Calculated properties

crystal, system, theory, "distance from the Pd atom to its nearest neighbour, Al (charge +1) [Å]", "distance from the Pd atom to its nearest neighbour, As (charge 0) [Å]"
CuAu-I GaAlAs2, "Pd in an interstitial position (Pd_i), atomically ordered alloy", DFT-HSE06, 2.57, 2.57